r2SCAN meta-GGA predicts that Si (Fd-3m) doped with 1.85 at.% substitutional N (9.2×10²⁰ cm⁻³) (neutral impurities periodically arranged on sites of 3m symmetry, undoped crystal's r2SCAN cell dimensions, no spin-orbit interaction) (remark: not checked against measurements; another form is close in energy, and other methods may prefer it; one dopant per cell can't show mixed charge states) has a number of free carriers per dopant in the host's bands of 0.00.
HSE06 hybrid DFT gives vacant O site near the boundary between non-crystalline HfO2 and non-crystalline InGaZnO4 (a-HfO2 side, 1.8 Å from interface 1, site with 3 Hf nearest neighbors) (remark: one site in one model) a net spin moment (charge state +2) of 0.00 μB and a shortest distance across the vacancy, Hf-Hf (charge state +2) of 3.65 Å.
GGA-PBEsol predicts that wurtzite AlN alloyed with Mg and Ta at 16.7% and 8.33% of the cation sites, respectively ((0001) thin film under +2% biaxial strain, one quasirandom Al36Mg8Ta4N48 supercell, monodomain state) (remark: the same calculation in r2SCAN+rVV10 missed its lab check) has a piezoelectric constant d33,f of a clamped film (along its normal) of 12.50 pm/V.
HSE06 hybrid DFT predicts that a V_O+2H complex in a-Ga2O3 (remark: a learned potential made the glass; not checked against measurements) has a standard deviation over sites of the lowest single-hop barrier (charge 0, from two H on metals to H2) of 0.22 eV, a standard deviation over sites of the lowest single-hop barrier (charge 0, H moves among the metals) of 0.37 eV and a standard deviation over sites of the lowest single-hop barrier (charge 0, from two H on metals to one H on metal and a hydroxyl) of 0.35 eV.
RPBE//rev-vdW-DF2 predicts that the reaction Mo(N(CH3)2)4* + H* → Mo(N(CH3)2)3* + HN(CH3)2* on Mo/N-terminated β-Mo2N(001) (remark: a lower path, on which other bonds change too, may exist) has an activation barrier from the separately adsorbed reactants of 1.27 eV.
rev-vdW-DF2 gives TaN adsorbed on N-terminated ε-TaN(10-11) a net Bader charge on the adsorbate of -0.58 e, a work function change on adsorption (one adsorbate per 1.12 nm²) of -0.25 eV and a highest harmonic wavenumber of the adsorbate of 719 cm-1.
ωB97X-D3(BJ) predicts that gaseous V(OH) (name: hydroxovanadium) has a Hirshfeld charge on the V atom of 0.25 e, a Hirshfeld charge on the hydroxo ligand of -0.25 e, a Hirshfeld spin population on the V atom of 3.96 and a Hirshfeld spin population on the hydroxo ligand of 0.04.
r2SCAN meta-GGA gives C at the Σ3 (112) coherent twin (symmetric tilt about [1-10]) in bcc Mo (interstitial, 1.37 solute atoms/nm²) a shortest C-Mo distance of 2.05 Å, a Bader charge of the C solute of -1.56 e and an expansion normal to the boundary, relative to the clean one of 0.07 Å.
HSE06 on r2SCAN geometries predicts that a Zn atom (bonded to 4 O; 3.38 Å from the defect) at an O vacancy holding one H (charge +1; as H on metal; the missing O was bonded to 1 In, 1 Ga and 1 Zn; nearest metals Zn at 1.7 Å, Ga at 2.0 Å, In at 2.6 Å, Ga at 3.1 Å and Ga at 3.2 Å) in In-Ga-Zn oxide (amorphous, 1:3:2 metal atomic ratio) (remark: such values missed their lab check; a learned potential made the glass) has a quadrupole coupling C_Q of ⁶⁷Zn of 12.6 MHz.
PBEsol on HSE06 geometries gives a Si dangling bond (backed by three O) (charge +1; 4.0 Å into the amorphous SiO2 from the interface; nearest its centre are Si at 0.0 Å, O at 1.6 Å and O at 1.6 Å) in a stack of SiO2/Si0.75Ge0.25(110) strained to Si (remark: atoms' shifts narrowly missed their lab check; one small model of the interface; atoms move off their sites) an initial-state Si 2p binding-energy shift caused by the defect (one atom 0.0 Å from the defect's centre) of 2.05 eV, an initial-state O 1s binding-energy shift caused by the defect (one atom 1.6 Å from the defect's centre, the 3rd highest in value of 3 sorts there) of 0.93 eV, an initial-state O 1s binding-energy shift caused by the defect (one atom 1.6 Å from the defect's centre, the 2nd highest in value of 3 sorts there) of 1.04 eV, an initial-state O 1s binding-energy shift caused by the defect (one atom 1.6 Å from the defect's centre, the highest in value of 3 sorts there) of 1.10 eV, an initial-state O 1s binding-energy shift caused by the defect (one atom 1.8 Å from the defect's centre) of 3.13 eV and an initial-state Si 2p binding-energy shift caused by the defect (one atom 2.9 Å from the defect's centre) of 0.80 eV.
RPBE-D3//r2SCAN+rVV10 predicts that AlMe3 adsorbed on β-Si3N4(0001) with 6.0 Cl and 6.0 NH per nm² (coverage 0.67 per nm², intact) (remark: not checked against measurements; counts from the monomer, though the vapour can be largely dimers; at best metastable, as a reacted form is lower in r2SCAN+rVV10) has an adsorption energy (negative if bound) of -0.34 eV.
r2SCAN meta-GGA gives an O atom (bonded to 2 In and 2 Zn; 3.44 Å from the defect) at interstitial H (charge -1; as a hydroxyl; nearest metals In at 2.6 Å, Zn at 2.7 Å, In at 2.7 Å, In at 2.7 Å and In at 2.8 Å) in In-Ga-Zn oxide (amorphous, 2:1:2 metal atomic ratio) (remark: such values missed their lab check; a learned potential made the glass; it may ionize in a larger cell; metals trap two of the electrons, and in HSE06 such forms are almost never as stable as charge +1; includes a lasting rearrangement of the glass) a quadrupole coupling C_Q of ¹⁷O of -1.60 MHz and a field-gradient asymmetry η of 0.87.
r2SCAN+rVV10 predicts that a single Mo adatom on the W_0.75Al_0.25 top layer of W(110) (remark: the added element's arrangement is assumed) has a distance to the nearest W atom (at its lowest site) of 2.45 Å, a height above the clean surface's outermost atom (at its lowest site) of 1.62 Å, a Bader charge (at its lowest site) of -0.25 e and a magnitude of its Hirshfeld spin moment (at its lowest site) of 0.00 μB.
LAK on r2SCAN geometries predicts that an H atom (of a hydroxyl; nearest O at 0.973 and 2.17 Å; its O has In at 2.17 Å (which has 6 O), In at 2.17 Å (6 O)) at interstitial H (charge +1; as a hydroxyl; nearest metals In at 2.4 Å, In at 2.6 Å, Ga at 2.9 Å, Ga at 3.0 Å and Zn at 3.2 Å) in InGaZnO4 (amorphous, low density, 5.24 g/cm³) (remark: such values missed their lab check, which had only other elements; a learned potential made the glass) has a quadrupole coupling C_Q of ²H of 0.279 MHz and a field-gradient asymmetry η of 0.06.
LDA + Kubo-Greenwood on PBEsol geometries predicts that randomly placed interstitial O atoms in Ti (P63/mmc) (3.1 per 100 lattice sites, atoms at rest, averaged over directions) (remark: not checked against measurements; the extrapolation to zero broadening is over 20% unsure; may be somewhat high, as the method gives the perfect crystal a resistivity too) has a residual resistivity of 36.2 μΩ cm and a residual resistivity per defect concentration of 12 μΩ cm per % of sites.
r2SCAN+rVV10 on rev-vdW-DF2 geometries predicts that an ordered monolayer of the carboxylic acid C5H10O2 (R-COOH → RCOO* + ½ H2, R = butyl) on clean Co(0001) (5.44 molecules per square nanometre, with 2 in the computational cell) (remark: this kind of calculation missed its lab check; such changes were mostly too negative) has a change in work function on coating of -1.60 eV.
transition-state theory on ωB97M-V//r2SCAN+rVV10 gives the reaction C3H9Si* + H2 → C3H10Si + H* at a full inhibitor layer of hexamethyldisilazane (bound by SiMe3(NHSiMe3) + H* → SiC3H9* + SiC3H11N; 0.7 per nm²) on methyl-functionalized amorphous SiO2 (model of SiOCH) with 2.8 Si-CH3/nm² and 1.4 OH/nm² (in-plane cell area 1.45 nm², pressure of the gas 10 Pa) (remark: r2SCAN+rVV10 missed its lab check on layers' densities and losses; one patch of a glass that a learned potential made; the slab may have a lower form) a log10 of the net rate per site in s⁻¹, ignoring competing reactions (150 °C) of -29.6, a log10 of the net rate per site in s⁻¹, ignoring competing reactions (250 °C) of -23.4, a log10 of the net rate per site in s⁻¹, ignoring competing reactions (350 °C) of -19.2 and a log10 of the net rate per site in s⁻¹, ignoring competing reactions (450 °C) of -16.2.
PBE0-D3(BJ)//ωB97X-D3(BJ) predicts that the gas-phase dissociative ionization e⁻ + PH(NMe2) → PH⁺ + NMe2 + 2 e⁻ (remark: not checked against measurements) has a thermochemical threshold energy at 0 K of 13.13 eV.
PW6B95-D3(BJ)//ωB97X-D3(BJ) gives the gas-phase protolysis CoCp2 + HCOOH → Co(HCOO)Cp + CpH (remark: the same calculation in ωB97M-V missed its lab check on transition metals' reaction enthalpies) a reaction enthalpy at 298 K of 22.9 kJ/mol.
r2SCAN + transition-state theory with r2SCAN vibrations predicts that a Ni_{i} center in NiAl3 (Pnma, no. 62) (remark: this method missed its lab check on diffusion in compounds) has a log10 of the defect's own diffusion coefficient in cm²/s at 300 °C (along c) of -13.9.
harmonic transition-state theory on r2SCAN+rVV10//rev-vdW-DF2 predicts that the HCHO* → CH2* + O* step on the Al-terminated γ-TiAl(110) slab (remark: the same calculation in rev-vdW-DF2 missed its lab check on barriers; a structure isn't fully relaxed; the energy of spin polarization is rev-vdW-DF2's; the slab's lower magnetic state isn't used) has a log10 of the forward rate constant in s⁻¹ (200 °C) of 6.5, a log10 of the forward rate constant in s⁻¹ (300 °C) of 7.8, a log10 of the forward rate constant in s⁻¹ (400 °C) of 8.7, a log10 of the backward rate constant in s⁻¹ (300 °C, per site at unit coverages) of -9.9 and a log10 of the reaction probability per collision from the gas (300 °C) of 0.0.
r2SCAN+rVV10 predicts that the reaction Si-H* + AlMe2(OiPr) → Si-Me* + AlHMe(OiPr) (ligand's swap with surface hydrogen) on Si(100)-(2×1), with one H on each dimer atom (1.18 nm² cell) (remark: not checked against measurements) has an activation barrier (from the adsorbed state) of 1.02 eV, a transition-state energy (relative to the separated reactants) of 0.47 eV, a reverse barrier (from the adsorbed products) of 0.81 eV and an overall barrier (largest rise from any state to a later one, desorption included) of 1.02 eV.
r2SCAN meta-GGA gives Ru substituting for Al at the Σ5 (210)[001] symmetric tilt grain boundary in RuAl with the CsCl structure (on an Al site 2.7 Å from the boundary plane, one antisite atom per 1.19 nm²) (remark: not checked against measurements) a segregation energy from a substitutional site in bulk RuAl (negative if bound) of 0.05 eV.
ωB97M-V//ωB97X-D3(BJ) gives the product complex of the gas-phase oxygen transfer MoO2I2 + CO → MoOI2 + CO2 (calculated as a singlet) (remark: not checked against measurements; spin-contaminated) an enthalpy at 298 K relative to the separated reactants of 31.9 kJ/mol.
HSE06 on r2SCAN geometries predicts that an O atom (bonded to 2 Ga and 1 Zn; 2.99 Å from the defect) at interstitial H (charge +1; as a hydroxyl; nearest metals Zn at 2.3 Å, Ga at 2.4 Å, Ga at 2.7 Å, Zn at 2.9 Å and Zn at 3.1 Å) in In-Ga-Zn oxide (amorphous, 1:1:2 metal atomic ratio) (remark: such values missed their lab check; a learned potential made the glass; includes a lasting rearrangement of the glass) has a quadrupole coupling C_Q of ¹⁷O of 4.97 MHz.
r2SCAN meta-GGA gives nickel monosilicide (NiSi) (Pnma, no. 62) (MnP-type phase, lattice parameters b < a < c, strained equibiaxially in tension parallel to (001), stress-free along the normal) a lowest phonon frequency (over a small supercell's wavevectors without the translations, negative if imaginary, at 9% biaxial strain) of 1.91 THz.
DFT-LDA gives rutile-phase TiO2 containing 2 Y in place of Ti and 1 vacant O site per 8 formula units (lowest-energy configuration found, (110) film epitaxially strained to IrO2, space group P1, axes of the ideal rutile cell with a ≤ b) (remark: the same calculation in PBEsol on the r2SCAN+rVV10 structure missed its lab check; the rutile cell is partly reconstructed; for one orientation of the dopants) an optical permittivity along a of 5.50, an optical permittivity along b of 5.95 and an optical permittivity along c of 6.20.
HSE06 (partly with r2SCAN force constants) + T-matrix and Boltzmann transport predicts that a Cr_{Ga} center in wurtzite gallium(III) nitride (defects with charge +1 and 2 unpaired electrons, no phonon scattering by free carriers, mean over crystal directions) (remark: the same calculation in r2SCAN missed its lab check on dopants that give free carriers; the defect's scattering is probably a little low; leaves out scattering by the defect's spin or reorientation; the change in the bonds probably reaches beyond the atoms calculated; from a small supercell, whose images affect the defect strongly) has a threshold defect concentration (lowering the lattice thermal conductivity at 300 K by 10%) of 3.7e+19 cm⁻³ and a threshold defect concentration (lowering the lattice thermal conductivity at 300 K by 50%) of 7.9e+20 cm⁻³.
r2SCAN+rVV10 predicts that one Ne atom in Si4O5N2 with an amorphous structure (deepest energy well in a single cell, centered 2.74 Å from the closest atom of the undisturbed matrix, with a closest contact of 2.77 Å between Ne and O) (remark: not checked against measurements; a learned potential made the glass) has a solution energy (from the free gas, negative if bound) of -0.15 eV and a zero-point correction to the solution energy of 0.01 eV.
ωB97M-V//ωB97X-D3(BJ) predicts that the gas-phase oxidative addition Ru(Me-amd)2(CO) + HCl → RuH(Me-amd)2Cl(CO) (Me-amd: N,N'-dimethylacetamidinate) (remark: this method missed its lab check on activation energies; part of the path wasn't followed, so the barrier may be higher; one step's saddle wasn't found in DFT) has a transition-state enthalpy at 298 K (relative to the separated reactants, singlet path, step 1 of 2) of -22.2 kJ/mol.
r2SCAN+rVV10//rev-vdW-DF2 predicts that the reaction AlH(dmap)* → AlH* + dmap* on Al-terminated θ-CuAl2(001) (dmap: 1-dimethylamino-2-propoxide) (remark: this method puts whole depositions too far uphill) has a reaction energy (each species adsorbed separately) of 0.11 eV.
B3LYP-D4/C-PCM with no outer waters gives [Cu(SO4)(OH)]²⁻ in aqueous solution (linear, singlet, ligand bound by 1 sulfuryl O; ligand, in any protonation state: sulfate) a highest harmonic wavenumber of 3796 cm-1.